With r2SCAN+rVV10, we obtain for CdGeTe₄Tl₂ [I4̄2m, No. 121] an occupation n_6s per Tl atom of 1.9, an occupied Tl 6s band centre relative to the VBM of -4.96 eV, an occupation n_6p per Tl atom of 1.2, an occupation n_4d per Cd atom of 10, an occupied Cd 4d band centre relative to the VBM of -8.67 eV and an occupation n_4s per Ge atom of 1.4.
With r2SCAN+rVV10, we obtain for orthorhombic Bi₅IO₇ a CBM effective mass of 1.00 m_0.
With r²SCAN, we obtain for Ca₃Ge₃Ir [Cmcm, No. 63] an imaginary part of the interband dielectric function at 3 eV of 9.3 and an imaginary part of the interband dielectric function at 5 eV of 7.0.
With r²SCAN, we obtain for F₃Sn [Fm3̄m, No. 225] an elastic modulus c11 of 127 GPa, an elastic modulus c12 of 18.6 GPa and an elastic modulus c44 of 4.2 GPa.